Simulation summary

At the r2SCAN+rVV10 level, the etch step *Cu + *F → CuF(g) (the Cu is an adatom, and takes F from the terrace) on F-covered Cu(111) (1.1 F atoms per nm² on the terrace) (0.88 nm² cell) shows a copper-fluorine distance in the transition-state geometry, for the bond that forms of 2.38 Å, a Cu–F separation at the saddle point (shortest of 3 bonds broken in the reaction) of 2.07 Å, a length of the longest of 3 scissile Cu-F bonds in the transition-state geometry of 2.34 Å and a lower bound for the TS imaginary mode (magnitude) of 66 cm^-1.